Simulation summary

Ti5Bi [P-62m]
functional: r2SCAN
mean atomic volume: 18.4 A^3/atom

2H-TaLiS2
functional: r2SCAN
ΔE(VB1–VB2): 0.72 eV

MoRuRhIr [Pmmm]
functional: r2SCAN
n(Mo 4d) per atom summed over filled states: 5.0
DOS-weighted average of E − EF over occupied Mo 4d states: -3.53 eV
n(Ru 4d) per atom summed over filled states: 7.2
DOS-weighted average of E − EF over occupied Ru 4d states: -3.07 eV
n(Rh 4d) per atom summed over filled states: 8.1
DOS-weighted average of E − EF over occupied Rh 4d states: -3.46 eV

Bi4GeTe7 [#164]
functional: r2SCAN+rVV10
mean Bader atomic volume of bismuth: 27.2 Å^3
mean Bader atomic volume of germanium: 20.5 Å^3
mean Bader atomic volume of tellurium: 39.0 Å^3

AuNi3Hf2 [#99]
functional: r2SCAN
n(Hf 5d) per atom summed over filled states: 3.2
DOS-weighted average of E − EF over occupied Hf 5d states: -2.57 eV
n(Ni 3d) per atom summed over filled states: 8.9
DOS-weighted average of E − EF over occupied Ni 3d states: -1.65 eV
n(Au 5d) per atom summed over filled states: 9.5
DOS-weighted average of E − EF over occupied Au 5d states: -5.31 eV

Nb2AmFrO7 [#26]
functional: r2SCAN
energy above the hull (EAH): 17 meV per atom
theoretical density: 7.42 g/cm^3
formation energy per atom including spin-orbit coupling: -2.957 eV/atom

Ga6ZnLa [#123]
functional: r2SCAN
interband imaginary permittivity ε″ at 3 eV: 21
interband imaginary permittivity ε″ at 5 eV: 6.6

Pd2S3 [#63]
functional: r2SCAN+rVV10
electron band mass: 0.89 m0